{"formula": "P6_3mc ZnO with a substitutional Mo_Zn concentration of 5.9×10²⁰ cm⁻³ (1.39% of Zn sites)", "case": "periodic array of neutral dopants, at the undoped r2SCAN lattice, site symmetry 3m, no spin-orbit coupling", "xc": "r²SCAN", "remark": "not checked against measurements", "dopant scattering strength for electrons 0.54 eV from the band edge at scattering vector 0.40 Å⁻¹, as rms matrix element times cell volume [eV Å³]": 35}
{"formula": "InSb (F-43m) with S on 6.25% of the Sb sites (9.0×10²⁰ cm⁻³)", "case": "periodic array of neutral dopants, at the undoped r2SCAN+rVV10 lattice, no spin-orbit coupling", "xc": "HSE06 on r²SCAN geometries", "remark": "not checked against measurements", "dopant scattering strength for electrons 0.72 eV from the band edge at scattering vector 0.96 Å⁻¹, as rms matrix element times cell volume [eV Å³]": 110}
{"formula": "P6_3mc ZnO with a substitutional As_Zn concentration of 5.9×10²⁰ cm⁻³ (1.39% of Zn sites)", "case": "periodic array of neutral dopants, at the undoped r2SCAN lattice, site symmetry m, no spin-orbit coupling", "xc": "LAK on r²SCAN geometries", "remark": "not checked against measurements; another form is close in energy, and other methods may prefer it", "dopant scattering strength for electrons 0.54 eV from the band edge at scattering vector 0.40 Å⁻¹, as rms matrix element times cell volume [eV Å³]": 140}
{"formula": "germanium-doped α-Ga₂O₃ (R-3c), 6.25% Ga-site substitution, 2.6×10²¹ cm⁻³", "case": "periodic array of neutral dopants, at the undoped r2SCAN lattice, no spin-orbit coupling", "xc": "LAK on r²SCAN geometries", "remark": "not checked against measurements", "dopant scattering strength for electrons 1.91 eV from the band edge at scattering vector 0.86 Å⁻¹, as rms matrix element times cell volume [eV Å³]": 66}
{"formula": "P6_3mc InN with a substitutional Ge_In concentration of 8.9×10²⁰ cm⁻³ (2.78% of In sites)", "case": "periodic array of neutral dopants, at the undoped r2SCAN lattice, no spin-orbit coupling", "xc": "LAK on r²SCAN geometries", "remark": "not checked against measurements", "dopant scattering strength for electrons 1.44 eV from the band edge at scattering vector 0.55 Å⁻¹, as rms matrix element times cell volume [eV Å³]": 38}
{"formula": "α-Ga2O3 (R-3c) with Si on 6.25% of the Ga sites (2.6×10²¹ cm⁻³)", "case": "periodic array of neutral dopants, at the undoped r2SCAN lattice, no spin-orbit coupling", "xc": "HSE06 on r²SCAN geometries", "remark": "not checked against measurements", "dopant scattering strength for electrons 1.91 eV from the band edge at scattering vector 0.86 Å⁻¹, as rms matrix element times cell volume [eV Å³]": 27}
{"formula": "diamond (Fd-3m) with As on 0.781% of the C sites (1.4×10²¹ cm⁻³)", "case": "periodic array of neutral dopants, at the undoped r2SCAN lattice, no spin-orbit coupling", "xc": "TASK on r²SCAN geometries", "remark": "not checked against measurements", "dopant scattering strength for electrons 0.00 eV from the band edge at scattering vector 0.88 Å⁻¹, as rms matrix element times cell volume [eV Å³]": 49}
{"formula": "crystalline InGaZnO₄ (R3m) containing 7.7×10²⁰ cm⁻³ of substitutional S on 1.56% of the O positions", "case": "crystal with Ga and Zn in separate layers, periodic array of neutral dopants, site beside 1 Ga and 3 Zn, at the undoped r2SCAN lattice, site symmetry 3m, no spin-orbit coupling", "xc": "LAK on r²SCAN geometries", "remark": "not checked against measurements; another form is close in energy, and other methods may prefer it", "dopant scattering strength for electrons 1.09 eV from the band edge at scattering vector 0.60 Å⁻¹, as rms matrix element times cell volume [eV Å³]": 21}
{"formula": "heavily doped InP (F-43m) with 1.56% substitution of In by Tl ([Tl] = 3.1×10²⁰ cm⁻³)", "case": "periodic array of neutral dopants, at the undoped r2SCAN+rVV10 lattice, no spin-orbit coupling", "xc": "LAK on r²SCAN geometries", "remark": "not checked against measurements", "dopant scattering strength for electrons 0.88 eV from the band edge at scattering vector 0.93 Å⁻¹, as rms matrix element times cell volume [eV Å³]": 120}
{"formula": "Bi-substituted beta-Ga₂O₃ (C2/m, Ga-site fraction 1.67%, dopant concentration 6.3×10²⁰ cm⁻³)", "case": "periodic array of neutral dopants, site beside 6 O, at the undoped r2SCAN lattice, no spin-orbit coupling", "xc": "LAK on r²SCAN geometries", "remark": "not checked against measurements", "dopant scattering strength for electrons 0.92 eV from the band edge at scattering vector 0.56 Å⁻¹, as rms matrix element times cell volume [eV Å³]": 110}